{"compound": "trigonal Cd3Hg3Be5ZnS12", "space_group": "P31m, trigonal", "system": "-4.5% biaxial strain parallel to (0001)", "method": "MACE-MPA-0 (machine-learned potential)", "energy relative to the unstrained structure [meV per atom]": 26.53, "average in-plane stress (tensile positive) [GPa]": -4.897}